At the HSE06-D3(BJ)//r2SCAN+rVV10 level, the reaction Ga-O-H* + SiH3(NiPr2) → Ga-O-SiH3* + HNiPr2 (next cycle's ligand exchange; following O-H* + GaMe3 → O-GaMe2* + CH4 and then O-GaMe2* + H2O → O-GaMe(OH)* + CH4 and then O-GaMe(OH)* + H2O → O-Ga(OH)2* + CH4; the grafted Ga is bonded to one O and one OH of the surface) on (101) surface of α-cristobalite SiO2 with 4.9 Q³ silanols per nm² (cell area 1.63 nm²) (remark: r2SCAN+rVV10 missed its lab check on barriers; a barrierless path may exist; the reference surface relaxed to a lower form; the starting fragment isn't quite the equation's) shows an energy barrier from an intermediate of 0.82 eV, an E(TS) − E(separated reactants) of -0.21 eV, a reverse barrier from the adsorbed products of 0.80 eV and a maximum rise in energy from any state to a later one on the full reaction and desorption profile of 0.82 eV.
At the rev-vdW-DF2//r2SCAN+rVV10 level, the etch step (*Ge)3GeBr + HBr(g) → (*Ge)2GeBr2 + *GeH (HBr breaking the Ge-Ge back bond) on slab of Ge(111) whose top-layer atoms are each capped with one H (cell area 1.25 nm²) (remark: r2SCAN+rVV10 missed its lab check on barriers) shows an intrinsic activation barrier (referenced to the adsorbed reactants) of 1.78 eV, a ΔE‡ measured from the separated reactants of 1.54 eV and a backward activation energy Ea,b of 1.10 eV.